Within PET-OMAD-S (machine-learned potential), In4Bi3PS4 (space group Cm) is found to have a bulk modulus of 28 GPa.